Ba2CaAu in #123 was studied in DFT-HSE06 (remark: without LO-TO splitting), where its highest phonon wavenumber at q = 0 (without LO–TO splitting) equals 110 1/cm. Within DFT-r2SCAN, BaSr3Co2Pd2N2 in Fmmm (-0.5% biaxial strain in the (010) plane) (remark: without LO-TO splitting) is found to have a highest phonon wavenumber at q = 0 (without LO–TO splitting) of 864 1/cm. Rb5AgO2Te in #123 was studied in DFT-PBEsol (remark: without LO-TO splitting), where its highest phonon wavenumber at q = 0 (without LO–TO splitting) equals 526 1/cm. Within PET-OMAD-S (machine-learned potential), TaNb2Ga in #123 (remark: without LO-TO splitting) is found to have a highest phonon wavenumber at q = 0 (without LO–TO splitting) of 218 1/cm.